Computed values

| crystal | space group | theory | binding energy E_bind of the lowest momentum-direct exciton [eV] | optical gap (lowest bright exciton) [eV] | refractive index n at 589 nm with electron-hole interaction |
|---|---|---|---|---|---|
| PbZrMg2O6 | R3, no. 146 | HSE06+BSE | 0.645 | 3.472 | 2.208 |